{"compound": "Lu2VAsO8", "space_group": "I-4m2", "method": "SevenNet-l3i5 (machine-learned potential)", "atomic volume [Å3/atom]": 13}